| Crystal | System | Functional | Remark | Result |
|---|---|---|---|---|
| a-SiO2 with an OH site density of 4.1 sites/nm² | reaction O-[C4H12NSi]* + HfCl4 → O-HfCl3* + [C4H12NSi]Cl at a full inhibitor layer of bis(dimethylamino)dimethylsilane (bound by SiMe2(NMe2)2 + H* → SiC4H12N* + C2H7N; 2.1 per nm²), 1.45 nm² supercell | r²SCAN+rVV10 | not checked against measurements; one patch of a glass that a learned potential made; other bonds change too; the slab has a lower form | reaction energy from the separated reactants to the adsorbed products -0.79 eV; overall reaction energy, separated reactants to separated products -0.15 eV |
| reaction CH3C(O)CHCHC(CC)CC* + O* → CH2C(O)CHCHC(CC)CC* + OH* on the Ru(10-11) surface | - | rev-vdW-DF2 | not checked against measurements | energy of reaction with all species adsorbed separately 0.08 eV |